LaCo2Al (space group Pmmn, #59); r2SCAN meta-GGA; density 5.95 g/cm3; E_coh 4.44 eV per atom; DOS at E_F 0.538 per eV per atom
Ni7Mn23O40 (space group P-1); r2SCAN+U; density 5.09 g/cm3; decomposition energy (negative if stable) 13 meV per atom
TeSeO6 (space group R-3, #148); r2SCAN+rVV10; density 6.10 g/cm3; decomposition energy (negative if stable) 155 meV per atom; E_coh 3.43 eV per atom
Mg2MoSe3 (space group P4/nmm); r2SCAN+rVV10; density 5.04 g/cm3; decomposition energy (negative if stable) 137 meV per atom; E_coh 3.99 eV per atom; DOS at E_F 0.15 per eV per atom
MgInO2 (space group Pmmn, #59); r2SCAN meta-GGA; density 4.91 g/cm3; decomposition energy (negative if stable) 52 meV per atom; E_coh 4.66 eV per atom
YNb3C3 (space group P42/mnm, #136); r2SCAN meta-GGA; density 6.76 g/cm3; decomposition energy (negative if stable) -14 meV per atom; E_coh 7.26 eV per atom; DOS at E_F 0.25 per eV per atom
NaAgBiSnO6 (space group C2); r2SCAN meta-GGA; density 6.29 g/cm3; E_coh 3.72 eV per atom
Ba2ThGeO6 (space group Fm-3m); r2SCAN meta-GGA; density 7.53 g/cm3; decomposition energy (negative if stable) 126 meV per atom; E_coh 6.13 eV per atom
Li(CF4)3(PF6) (space group P-1, #2); r2SCAN+rVV10; density 2.50 g/cm3; E_coh 4.26 eV per atom
GeNbO4 (space group P1, #1); r2SCAN meta-GGA; density 5.40 g/cm3; decomposition energy (negative if stable) 95 meV per atom; E_coh 5.88 eV per atom
ScMo2N3 (space group P-1); r2SCAN meta-GGA; density 7.39 g/cm3; decomposition energy (negative if stable) 27 meV per atom; E_coh 6.01 eV per atom
polar orthorhombic ZrO2; DFT (PBEsol); density 6.08 g/cm3; decomposition energy (negative if stable) 18 meV per atom [measured: ZrO2 (phase not stated): density = 6.1 g/cm³ (ceramic, approximate value)]